[r2SCAN with a full core hole] a-InGaZnO (In:Ga:Zn = 4:1:1), O atom (neighbours In at 2.12 Å (which has 6 O), In at 2.14 Å (5 O), In at 2.17 Å (6 O), In at 2.29 Å (6 O)), pristine structure from quench run 5, 1 eV line broadening, absolute energy scale set by the measured peak of ZnO (remark: not checked against measurements; a learned potential made the glass): O K-edge XAS peak cross-section (1st of 3 peaks) = 1.11 Mb, O K-edge XAS intensity at the top of peak 2 of 3 (as a cross section) = 0.82 Mb, O K-edge absorption cross section at the 3rd of 3 peaks = 0.93 Mb
[rev-vdW-DF2] supported Pd_5 cluster on a single layer of MoSe₂, lowest-energy geometry found, no chemical reaction with the support (remark: the same calculation in r2SCAN+rVV10 missed its lab check): binding energy per atom relative to isolated adatoms (positive = bound) = 0.32 eV, energy cost of splitting off one atom as an isolated adatom = 0.53 eV, formation energy per atom with respect to bulk metal = 1.54 eV, cohesive energy per atom of the adsorbed cluster, including its bonding to the surface, vs. free atoms (positive = bound) = 2.49 eV, splitting energy into 3-atom + 2-atom adsorbed clusters = 0.96 eV
[DFT-r2SCAN] amorphous Ga-Zn oxide (Ga:Zn = 1:2), O atom (bonded to 1 Ga and 2 Zn; to 2 Ga and 2 Zn without the defect; 2.06 Å from the defect) at an O vacancy holding one H (charge +1; as H on metal; the missing O was bonded to 1 Ga and 3 Zn; nearest metals Ga at 1.8 Å, Zn at 2.3 Å, Zn at 2.4 Å, Zn at 2.5 Å and Zn at 3.6 Å) (remark: not checked against measurements; a learned potential made the glass; without the cell's charged background, about 0.2 eV higher per unit of positive charge; with the core hole its sign may differ): initial-state chemical shift of the O 1s binding energy from its mean in the defect-free film = -0.12 eV, initial-state O 1s core-level binding energy shift relative to the same atom in the defect-free structure = -0.01 eV
[LAK on r2SCAN geometries] low-density non-crystalline InGaZnO₄ (mass density 5.24 g/cm³), Zn atom (bonded to 4 O; 3.09 Å from the defect) at interstitial H (charge +1; as a hydroxyl; nearest metals Zn at 2.5 Å, In at 2.7 Å, Zn at 3.0 Å, Zn at 3.1 Å and Ga at 3.4 Å) (remark: such values missed their lab check; a learned potential made the glass; includes a lasting rearrangement of the glass): ⁶⁷Zn NQCC (C_Q) = 25.4 MHz